Calculated properties

Within r2SCAN-D4//ωB97X-D3(BJ), gas-phase dissociative attachment (e + W(OH)4 → OH⁻ + W(OH)3) (remark: not checked against measurements; a ground state's spin is unsure) is found to have a thermochemical threshold at 0 K of 2.82 eV.